DFT results

formula	space group	case	theory	remark	principal component of A(¹⁷O) with the smallest absolute value [MHz]	¹⁷O A-tensor eigenvalue of intermediate magnitude [MHz]	largest-magnitude principal value of the ¹⁷O hyperfine tensor [MHz]	core-polarization contribution to the ¹⁷O isotropic hyperfine coupling constant [MHz]
α-quartz silicon dioxide	No. 154	S_{O}, charge +1, spin 1/2, about C1 symmetry, nucleus: O with 2 Si at 1.62 Å, 3.31 Å from the atom with the most spin	HSE06	-	-3.41	-3.44	-9.51	1.41
baddeleyite-type hafnia	-	Sc_{Hf}, charge 0, spin 1/2, about C1 symmetry, nucleus: O with 3 Hf at 2.04 to 2.19 Å, 2.7 Å from the atom with the most spin	HSE06	a lower, rearranged state exists	-0.91	-1.35	-30.1	8.08